Computed values

HSE06 hybrid DFT run on Mg2Pt9Sb (P4/mmm), Cd substituting for Mg, 1 in 8 finished: ΔE_sub = 1.68 eV